First-principles data

monoclinic Cl6CrIn2Zn in Cm, #8 / r²SCAN+U+rVV10 / Zn–Cl nearest-neighbor distance: 2.19 Å / Cr–Cl nearest-neighbor distance: 2.34 Å / In–Cl nearest-neighbor distance: 2.97 Å
Fe6RhPt in P4/mmm / DFT-r2SCAN / Fe–Rh nearest-neighbor distance: 2.53 Å / Fe–Fe nearest-neighbor distance: 2.55 Å / Fe–Pt nearest-neighbor distance: 2.57 Å
hexagonal CaCu4Ga6 in P-6m2, #187 / DFT-r2SCAN / Cu–Ga nearest-neighbor distance: 2.47 Å / Ca–Ga nearest-neighbor distance: 3.15 Å
LaMn2Si2B in P4/mmm / DFT-r2SCAN / Mn–B nearest-neighbor distance: 2.06 Å / Si–Si nearest-neighbor distance: 2.52 Å / La–B nearest-neighbor distance: 2.76 Å
orthorhombic Ag4Al5Ca2 in Fmmm, #69 / DFT-r2SCAN / Ag–Al nearest-neighbor distance: 2.62 Å / Al–Al nearest-neighbor distance: 2.73 Å / Ca–Ag nearest-neighbor distance: 3.14 Å
tetragonal Al2PdSc3 in P4/mmm, #123 / DFT-r2SCAN / Sc–Pd nearest-neighbor distance: 2.85 Å / Sc–Al nearest-neighbor distance: 2.92 Å
monoclinic Au2Ba5Zn5 in C2/m, #12 / DFT-r2SCAN / Au–Zn nearest-neighbor distance: 2.62 Å / Zn–Zn nearest-neighbor distance: 3.36 Å / Ba–Au nearest-neighbor distance: 3.38 Å / Ba–Zn nearest-neighbor distance: 3.39 Å
monoclinic Cr3O14P4Sr in P2_1/c, #14 / r²SCAN+U / P–O nearest-neighbor distance: 1.51 Å / Cr–O nearest-neighbor distance: 2.04 Å / Sr–O nearest-neighbor distance: 2.58 Å
orthorhombic Ga3Mn4Zn in Pmmm, #47 / DFT-r2SCAN / Mn–Ga nearest-neighbor distance: 2.66 Å / Mn–Zn nearest-neighbor distance: 2.68 Å
cubic Bi4O19Pd6 in I23, #197 / DFT-r2SCAN / Pd–O nearest-neighbor distance: 1.95 Å / Bi–O nearest-neighbor distance: 2.44 Å
cubic CuPd2Sc in Fm-3m, #225 / DFT-r2SCAN / Pd–Cu nearest-neighbor distance: 2.71 Å / Sc–Pd nearest-neighbor distance: 2.71 Å
orthorhombic HfNiRuZn in Pmmm, #47 / DFT-r2SCAN / Hf–Ru nearest-neighbor distance: 2.65 Å / Ni–Zn nearest-neighbor distance: 2.65 Å
monoclinic C14H12O10Pb2S2 in P2_1/c, #14 / r²SCAN+rVV10 / H–C nearest-neighbor distance: 1.08 Å / C–O nearest-neighbor distance: 1.26 Å / C–C nearest-neighbor distance: 1.37 Å / O–S nearest-neighbor distance: 1.46 Å / Pb–O nearest-neighbor distance: 2.56 Å
C14H16N2O3S in Pc / r²SCAN+rVV10 / H–N nearest-neighbor distance: 1.02 Å / C–H nearest-neighbor distance: 1.08 Å / C–O nearest-neighbor distance: 1.22 Å / C–N nearest-neighbor distance: 1.29 Å / C–C nearest-neighbor distance: 1.35 Å / C–S nearest-neighbor distance: 1.70 Å
Ba2CuSi3 in Fddd / DFT-r2SCAN / Cu–Si nearest-neighbor distance: 2.40 Å / Si–Si nearest-neighbor distance: 2.41 Å / Ba–Si nearest-neighbor distance: 3.43 Å
rhombohedral La8N3O5 in R-3m, #166 / DFT-r2SCAN / La–N nearest-neighbor distance: 2.58 Å / La–O nearest-neighbor distance: 2.60 Å
trigonal Ba3Bi2O9Ru in P-3c1, #165 / DFT-r2SCAN / Ru–O nearest-neighbor distance: 1.97 Å / Bi–O nearest-neighbor distance: 2.18 Å / Ba–O nearest-neighbor distance: 2.74 Å
tetragonal Cu8Ni4Y in I4/mmm, #139 / DFT-r2SCAN / Ni–Ni nearest-neighbor distance: 2.38 Å / Ni–Cu nearest-neighbor distance: 2.39 Å / Cu–Cu nearest-neighbor distance: 2.44 Å / Y–Cu nearest-neighbor distance: 2.91 Å
Ga5I4Br in I4 / r²SCAN+rVV10 / Ga–Br nearest-neighbor distance: 2.94 Å / Ga–I nearest-neighbor distance: 3.21 Å
monoclinic Ni6RuW2 in C2/m, #12 / DFT-r2SCAN / Ni–Ni nearest-neighbor distance: 2.50 Å / W–Ni nearest-neighbor distance: 2.51 Å / W–Ru nearest-neighbor distance: 2.55 Å
tetragonal CuIn3Rh4 in P4/mmm, #123 / DFT-r2SCAN / Rh–Cu nearest-neighbor distance: 2.70 Å / Rh–In nearest-neighbor distance: 2.70 Å
orthorhombic B5GeNi12 in Immm, #71 / DFT-r2SCAN / B–B nearest-neighbor distance: 1.78 Å / Ni–B nearest-neighbor distance: 1.98 Å / Ni–Ge nearest-neighbor distance: 2.38 Å
CuFeCm2O6 in P21/c / r²SCAN+U / Fe–O nearest-neighbor distance: 1.98 Å / Cu–O nearest-neighbor distance: 1.99 Å / nearest-neighbour distance d(Cm–O): 2.33 Å
CaAg3Rh4O12 in Im-3 / DFT-r2SCAN / Rh–O nearest-neighbor distance: 2.01 Å / Ag–O nearest-neighbor distance: 2.03 Å / Ca–O nearest-neighbor distance: 2.60 Å